First-principles data

adsorbed Rh(CH3C(CH2)CH3)F5 on the aluminum/rhodium-terminated (110) surface of RhAl by rev-vdW-DF2 (remark: some starts fell apart, so it may be short-lived) -> closest F(ads)–Al(surf) contact 1.80 Å, longest Rh-C bond length in the adsorbate 2.29 Å, d_max(C-C) within the adsorbate 1.50 Å, longest Rh-F bond length in the adsorbate 2.29 Å
atomic F on clean non-crystalline Al2O3, 0.90/nm² coverage by r2SCAN+rVV10 (remark: one small patch, and a learned potential made the glass; a bond of the surface opens) -> shortest bond length between an F atom of the adsorbate and an Al atom of the surface 1.81 Å
adsorbed Ir(CH3C(CH2)CH3)F5 on the aluminum/iridium-terminated (110) surface of IrAl by rev-vdW-DF2 -> closest F(ads)–Al(surf) contact 1.79 Å, longest Ir-C bond length in the adsorbate 2.24 Å, d_max(C-C) within the adsorbate 1.50 Å, longest Ir-F bond length in the adsorbate 2.29 Å
CH3F adsorbed on the (100) facet of RuAl with Al as the terminating layer by rev-vdW-DF2 -> closest F(ads)–Al(surf) contact 2.20 Å, longest C-H bond length in the adsorbate 1.10 Å, C–F bond distance in the adsorbate 1.44 Å